Calculated properties

## BaMg₄Ge₃ in P4/mmm
r2SCAN results
E_f: -0.49 eV atom⁻¹

## Li₂BaSe₂ in I4/mmm
r2SCAN results
E_f: -1.78 eV atom⁻¹